Calculated properties

Within ωB97M-V/SMD//B3LYP-D4, the first transition state in the aqueous cleavage of the Si-C bond of Si(OSiH3)2(OH)-CH3 (a cluster model of a low-k organosilicate) by water (3 further explicit waters, in pure water, associative path; at this point: Si-O forms and 2 H transfers) is found to have a Si-C Wiberg bond order (bond to the leaving group) of 0.78, an IAO partial charge of the central Si of 1.75 e, a net atomic charge of the leaving C from IAO population analysis of -0.91 e and a Si-O WBO (bond being formed) of 0.49.
the transition state in the aqueous cleavage of the Si-C bond of Si(OH)3-CH2CH2SiH3 (a cluster model of SiC or SiCO) by HF2⁻ (3 further explicit waters, etchant at 1 mol/L, direct path with no adduct; at this point: Si-F forms, Si-C breaks and H transfer) was studied in ωB97M-V/SMD//B3LYP-D4, where its Si-C Wiberg bond order (bond to the leaving group) equals 0.41, its IAO partial charge of the central Si equals 1.86 e, its net atomic charge of the leaving C from IAO population analysis equals -0.70 e and its Si-F WBO (bond being formed) equals 0.49.